Within DFT-r2SCAN, Al substituting for Ti at the coincidence interface of C54 TiSi2(001) with N-terminated wurtzite AlN(000-1) (most stable site, one solute atom per 0.79 nm², matched at 4:9 surface cells, rotated by 0.1°, AlN strained by 2.5% and 1.9%, with a the shortest axis and c the longest) (remark: an idealized interface, with no sites tried inside the AlN) is found to have a closest Al-N separation at the solute atom of 1.93 Å, a closest Al-Si separation at the solute atom of 2.49 Å, a Bader charge of solute Al of 1.89 e and a Voronoi atomic volume of segregated Al of 14.7 Å³.
Al substituting for Ti at the Σ5 (210)[001] symmetric tilt grain boundary in rock-salt TiN (most stable site, one solute atom per 0.80 nm²) was studied in DFT-r2SCAN, where its closest Al-N separation at the solute atom equals 1.90 Å, its Bader charge of solute Al equals 2.51 e and its Voronoi atomic volume of segregated Al equals 10.5 Å³.